{"compound": "amorphous In-Ga-Zn-O (In:Ga:Zn = 1:3:6)", "system": "H on metal at interstitial H (charge -1)", "method": "r²SCAN", "remark": "such values missed their lab check, which had only other elements; a learned potential made the glass; some sites include a lasting rearrangement of the glass; most sites probably have a lower form", "²H C_Q magnitude (mean of 32 sites) [MHz]": 0.059, "magnitude of the ²H NQCC C_Q, lowest of 32 sites [MHz]": 0.037, "magnitude of the ²H NQCC C_Q, highest of 32 sites [MHz]": 0.077, "1σ spread in the magnitude of C_Q(²H) across 32 sites [MHz]": 0.013, "²H quadrupole coupling constant magnitude C_Q averaged over the 6 sites where the ²H bonds to 1 Ga and 1 Zn [MHz]": 0.060, "²H quadrupole coupling constant magnitude C_Q averaged over the 4 sites where the ²H bonds to 1 In and 1 Zn [MHz]": 0.066}
{"compound": "dangling bond on a Si atom bonded to three N, with F added, near the interface of Si3N4 on GaN(1-100)", "system": "5.0 Å into the amorphous Si3N4 from interface 2", "method": "HSE06", "remark": "one site in one model; the site was built around H, so may be tight; a lower structure may be missing; not checked against measurements", "energy change upon passivation, with atoms supplied by or released as F2 molecules and the Fermi energy at the center of the GaN bandgap (negative when exothermic) [eV]": -3.40, "passivation reaction energy (negative if exothermic) from HF, releasing 1/2 H2, Fermi level at mid-gap of GaN [eV]": -0.50}
{"compound": "Y- and Mo-codoped o-HfO2 (Pca2₁), Y at 12.5% and Mo at 6.25% of the cation sublattice", "system": "stress-free, one quasi-random Hf26Y4Mo2O64 cell, uniform polarization reversal with the polar and spacer layers swapping roles", "method": "PBEsol", "remark": "the same calculation in r2SCAN+rVV10 missed its lab check; another path to the same state is lower; real films switch at far lower fields", "intrinsic Ec from the steepest slope of the path (forward) [MV/cm]": 12.5, "backward-switching intrinsic Ec, from the steepest gradient of the energy–polarization path [MV/cm]": 11.9}
{"compound": "hexagonal TiB2", "space_group": "P6/mmm", "system": "F(i), under 1 bar of F2, if no compound forms", "method": "r²SCAN", "remark": "not checked against measurements", "log10 of the fluorine solubility (atoms per host atom) at 100 °C": -55.5, "log10 of the fluorine solubility (atoms per host atom) at 400 °C": -32.9, "log10 of the fluorine solubility (atoms per host atom) at 800 °C": -22.3}
{"compound": "gas-phase protolysis TiCpCl3 + CH3OH → Ti(CH3O)CpCl2 + HCl", "method": "ωB97X-D3(BJ)", "ΔrS(298 K, 1 bar) [J/(mol K)]": -30.5}
{"compound": "amorphous In-Zn mixed oxide with a molar In-to-Zn ratio of 2:1", "system": "O atom (bonded to 3 In; 3.64 Å from the defect) at interstitial H (charge +1; as a hydroxyl; nearest metals Zn at 2.4 Å, In at 2.6 Å, In at 2.8 Å, In at 2.8 Å and In at 3.4 Å)", "method": "r²SCAN", "remark": "not checked against measurements; a learned potential made the glass; includes a lasting rearrangement of the glass; without the cell's charged background, about 0.2 eV higher per unit of positive charge; with the core hole its sign may differ", "initial-state contribution to the O 1s binding energy shift from the average over O atoms in the defect-free film [eV]": 0.07, "O 1s BE shift (initial state only, same atom, defective minus pristine) [eV]": 0.17}
{"compound": "fluorine adatom on the aluminum-terminated Ni2Al3(10-11) surface", "method": "RPBE//rev-vdW-DF2", "remark": "the same calculation in rev-vdW-DF2 missed its lab check on binding energies", "Gibbs free energy change on adsorption (harmonic) at 200 °C and 10 Pa [eV]": -4.54, "Gibbs free energy change on adsorption (harmonic) at 300 °C and 10 Pa [eV]": -4.33, "Gibbs free energy change on adsorption (harmonic) at 400 °C and 10 Pa [eV]": -4.12}
{"compound": "bare (100) surface of MgO", "system": "ordered monolayer of the sulfonic acid C4H10O3S (R-SO3H → RSO3* + H*, R = butyl, H* on a surface anion), 3.79 molecules per nm², 1 per cell", "method": "BEEF-vdW on rev-vdW-DF2 geometries", "remark": "not checked against measurements", "average reaction energy per adsorbate (uncoated surface and gas as reference, negative = favourable) [eV]": -1.59}